DFT results

Mo6RuNi [Pm-3, No. 200] was studied in PET-OMat-S (machine-learned potential), where its E_f equals 0.0 eV atom⁻¹.
Within DFT (PBEsol), NbMoCo6 [P-6m2, No. 187] is found to have an E_f of -0.2 eV atom⁻¹.
GaBNSb [P3m1, No. 156] was studied in DFT (PBEsol), where its E_f equals 0.1 eV atom⁻¹.
ordered Ta0.5Nb0.5P [Cm, No. 8] was studied in PET-OMat-S (machine-learned potential), where its E_f equals -1.0 eV atom⁻¹.
YAlO3 [I4/mcm, No. 140] was studied in MS2 (remark: doubtful: it includes the strain energy of another functional's geometry), where its E_f equals -3.5 eV atom⁻¹. In experiments on YAlO3 (perovskite, Pnma), the formation enthalpy is -1813.4 kJ/mol, or -3.7589 eV/atom (298 K).
TiSi3O8 [C2, No. 5] was studied in SevenNet-0 (machine-learned potential), where its E_f equals -2.9 eV atom⁻¹.
ordered Mg0.5Zn0.5Al2O4 [F-43m, No. 216] was studied in SevenNet-l3i5 (machine-learned potential), where its E_f equals -2.8 eV atom⁻¹.
ordered Sn0.25Ge0.25Si0.5O2 [Immm, No. 71] was studied in DFT (PBEsol) (remark: doubtful: it includes the strain energy of another functional's geometry), where its E_f equals -2.1 eV atom⁻¹.
Within PBE+D3(BJ), MoReS4 [P-6m2, No. 187] is found to have an E_f of -0.7 eV atom⁻¹.
Within vdW-DF-cx, NbP2 [I4/mmm] (remark: doubtful: it includes the strain energy of another functional's geometry) is found to have an E_f of -0.7 eV atom⁻¹.
GeZrO3 [Amm2, No. 38] was studied in DFT (PBE), where its E_f equals -2.3 eV atom⁻¹.
L10 TiGa was studied in DFT (PBE), where its E_f equals -0.5 eV atom⁻¹.